hybrid DFT (HSE06) gives CdBe$_3$Se$_2$Te$_2$ in Fmm2, orthorhombic (remark: doubtful: it includes the strain energy of another functional's geometry) an E$_{mix}$ (ref. Be$_2$SeTe and Cd$_2$SeTe, both P$\bar{4}$m2) of 50.52 meV per atom.